Simulation summary

[r2SCAN+rVV10] Ni3CoGe2Si2 (Pm): electronic density of states near the Fermi level (within about 0.2 eV) = 0.284 states/eV per atom